Simulation summary

With r2SCAN+rVV10, we obtain for the Ru (10-10)/ML BiOI junction an unrelaxed interfacial cleavage energy of 0.919 J/m^2, an interfacial spacing of 2.54 Å, a contact work function of 4.83 eV and a vacuum-level shift ΔE_vac upon sheet adsorption of -0.500 eV.
Calculations on P4/nmm NdOBr(001) on I-42d MgGeAs2(001), fit 2 with r2SCAN+rVV10 yield an interfacial work of separation of 0.417 J/m^2, a closest atomic contact across the interface of 2.82 Å and an interface dipole of 0.0226 eV.
Calculations on a MAX-phase Ti2GaN (0001)/tetragonal TlAlF4 (001) junction with r2SCAN+rVV10 yield a closest atomic contact across the interface of 2.68 Å and an interface dipole of 1.30 eV.
Calculations on monolayer WSe2 on In(001) with r2SCAN+rVV10 with HSE06 band edges (remark: this method failed a lab check: a barrier's change between two contacts, against spectra) yield a Schottky barrier height for electrons of 0.665 eV and a Schottky barrier height for holes of 1.08 eV.
With a dielectric-dependent hybrid+SOC, we obtain for β-Al0.25In0.25Ga1.5O3/β-Al0.5Ga1.5O3 on β-Al0.25Ga1.75O3(−201) (remark: this method failed a lab check: barrier for holes) a valence band discontinuity ΔEv (positive if higher in β-Al0.25In0.25Ga1.5O3) of 0.132 eV.
Calculations on the cubic Si (111)/tetragonal PtS (101) heterojunction with r2SCAN+rVV10 with HSE06 band edges yield a valence band discontinuity ΔEv (positive if higher in Si) of 0.0663 eV and a conduction band discontinuity ΔEc (positive if higher in Si) of -0.385 eV.
Calculations on Fm-3m Co(100) on Pmc21 AlGaN2(010) [wurtzite (10-10)] with r2SCAN+rVV10 yield a closest atomic contact across the interface of 2.03 Å and an interface dipole of -0.0264 eV.
With r2SCAN+rVV10, we obtain for a full-Heusler Co2FeAl (111)/hexagonal Mg (0001) junction an interfacial work of separation of 2.67 J/m^2, a closest atomic contact across the interface of 2.48 Å and a work function difference (Co2FeAl minus Mg) of 0.319 eV.